Computed values

As15 Ga15 Mn1 Se1 [Cm] | r²SCAN | density ρ: 5.13 g/cm^3 | decomposition energy ΔE_d (compound minus competing phases): 163 meV per atom | cohesive energy of the solid: 3.18 eV/atom | DOS(E_F): 0.09 per eV per atom
La4 O13 Si4 [Pc] | r²SCAN | bulk modulus B_0: 100 GPa
Nb1 O3 Tl1 [P4mm] | r²SCAN+rVV10 (remark: with most of the surface rearranged) | elongation of the crystal's equilibrium form: 1 | formation energy at a particle size of 5 nm: -2.229 eV/atom
K3Cu3P2 [R-3m] | r²SCAN | density ρ: 3.32 g/cm^3 | decomposition energy ΔE_d (compound minus competing phases): -39 meV per atom | cohesive energy of the solid: 3.04 eV/atom
Ir4 Na1 O24 Sr7 Ta4 [P1], (11-1) surface | r²SCAN | specific surface energy: 1.47 J m-2
Cu1 Ni1 Sb2 [Pmma], (011) surface | RPBE | CO adsorption energy using the revised PBE functional of Hammer, Hansen and Nørskov: -0.68 eV
Ag1 Bi1 I4 [P4122] | r²SCAN+rVV10 | shear modulus of elasticity: 8 GPa | elastic modulus (E): 20 GPa
Bi2 O6 W1 [P212121], (101) surface | r²SCAN | specific surface energy: 0.40 J m-2
orthorhombic GeS2 | HSE06 | theoretical bandgap energy: 3.53 eV [measured: GeS2 (phase not stated): band gap = 3.4 eV]
TiGeSi [Cmcm] | r²SCAN | volume per atom: 15.2 Å³ per atom
Cu16 Ga1 Sc8 Te32 Y7 [P1] | HSEsol | density ρ: 6.01 g/cm^3 | decomposition energy ΔE_d (compound minus competing phases): 43 meV per atom
As2 Ca1 Ge2 [R-3m] | a learned potential, on slabs that it relaxed and DFT didn't | average surface energy of the equilibrium crystal shape from slabs relaxed with a machine-learned potential rather than DFT: 0.52 J m-2 | percentage area of the dominant form in the equilibrium habit, from slabs optimised with a machine-learned interatomic potential and not DFT: 43 % | Wulff shape flatness (MLIP-relaxed slabs, no DFT relaxation): 1.23 | elongation of the equilibrium crystal shape from slabs relaxed with a machine-learned potential rather than DFT: 1 | sphericity of the equilibrium crystal shape from slabs relaxed with a machine-learning potential rather than DFT: 0.88
Ce1 O4 Th1 [P-3m1], (01-14) surface | r²SCAN+rVV10 | specific surface energy: 1.35 J m-2
Cu1 Nb1 O6 W1 [P-421m] | r²SCAN | density ρ: 6.89 g/cm^3 | decomposition energy ΔE_d (compound minus competing phases): 48 meV per atom | cohesive energy of the solid: 6.12 eV/atom
As3 Ho2 O12 Tl1 [Fddd] | r²SCAN+rVV10, averaged at 300 K | average hole effective mass: 3.72 mₑ
LaAg2Cd8Sn [I41/amd] | r²SCAN | density ρ: 8.55 g/cm^3 | decomposition energy ΔE_d (compound minus competing phases): 47 meV per atom | cohesive energy of the solid: 1.97 eV/atom | DOS(E_F): 0.29 per eV per atom